Calculated properties

| crystal | system | functional | remark | log10(r_Cu(111) / r_H:cristobalite), lower limit, at 150 °C | log10(r_Cu(111) / r_H:cristobalite), lower limit, at 250 °C | log10(r_Cu(111) / r_H:cristobalite), lower limit, at 350 °C | upper limit of log10 of the uptake rate on Cu(111) over that on H-terminated cristobalite at 150 °C | upper limit of log10 of the uptake rate on Cu(111) over that on H-terminated cristobalite at 250 °C | upper limit of log10 of the uptake rate on Cu(111) over that on H-terminated cristobalite at 350 °C |
|---|---|---|---|---|---|---|---|---|---|
| bare Cu(111) versus α-cristobalite SiO2(101) with 4.9 Si-H per nm² | initial uptake of methoxo(methyl)bis(methylcyclopentadienyl)hafnium with no inhibitor, precursor at 10 Pa | transition-state theory on rev-vdW-DF2//r2SCAN+rVV10 (no better than guessing on published processes) | this method missed its lab check on sticking probabilities; first steps on ideal surfaces, not a film's selectivity; the limits are for a further step that takes 1 s or no time; this approach missed its lab check on selectivity; uptake on Cu(111) may be too high | 5.8 | 4.9 | 4.3 | 19.5 | 16.0 | 13.6 |